Computed values

TiN/o-Hf0.5Zr0.5O2/TiN stack in short circuit ((001)-oriented Pca2_1 film, N-terminated (111) electrodes), 8 cation planes thick, ordered alloy, rock-salt TiN strained to fit the film, abrupt single-domain model, polarization counted from cubic fluorite, with 1/2 O added for each outermost cation at its top interface, polarized toward the top interface, at the interface that the polarization points away from | r2SCAN+rVV10 (remark: not checked against measurements; an electrode reconstructed) | Zr(film)–Ti(electrode) contacts per unit interface area 5.0 per nm² | shortest contact distance between film Zr and electrode Ti atoms 3.28 Å | average length of interfacial contacts between Zr atoms of the film and Ti atoms of the electrode 3.64 Å